{"formula": "La2Rh4PdBi3", "sg": "P-4m2, tetragonal", "xc": "DFT-HSE06", "remark": "without LO-TO splitting", "top optical phonon [cm-1]": 219}